Q: What does r2SCAN+rVV10 on rev-vdW-DF2 geometries give for an ordered monolayer of the phosphonic acid C8H19O3P (R-PO(OH)2 → RPO3H* + H*, R = octyl, H* on a surface anion) on bare α-Al2O3(0001) (3.41 molecules per nm², 2 per cell) (remark: not checked against measurements; protons moved, so the layer isn't quite the equation's product; includes a rearrangement of the surface)?
A: The reaction energy per molecule (from the uncoated surface and the gas, negative if favourable) is -4.32 eV.